Calculated properties

Q: What does OFR2 give for a substitutional bismuth impurity at the tin site (site 1 of 3) in CdSn5Te6 [No. 12] (1 in 15) (remark: doubtful: it includes the strain energy of another functional's geometry)?
A: The substitution energy is 0.34 eV.

Q: What does PBEsol give for a substitutional titanium impurity at the zirconium site in WC-type zirconium monotelluride (1 in 18)?
A: The substitution energy is 0.69 eV.